DFT results

Nb4VC5 [C2/m] was studied in r2SCAN meta-GGA, where its density of states within about 0.2 eV of the Fermi level equals 0.374 states/eV per atom.
Pb substituting for In (4-fold site) in MgLa2Zn4In3 [C222] (1 in 9) was studied in r²SCAN+SOC, where its density of states within about 0.4 eV of the Fermi level equals 0.342 states/eV per atom.
Within SCAN, MgCd7Si4 [P-43m] is found to have a formation energy of 0.18 eV/atom.
Within r2SCAN meta-GGA, nitrogen incorporated on the oxygen sublattice (5-fold site) in CaPdO3 [Cmcm] (substitution level 1/30) is found to have a net spin moment of the cell of 1 μB and a largest spin moment on one atom of 0.722 μB.